First-principles data

Compound  Symmetry  Case  Method  Volume [Å³/atom]
monoclinic PtPdTe2Se2  Pm, No. 6  at 1 GPa  PET-OMAD-S (machine-learned potential)  21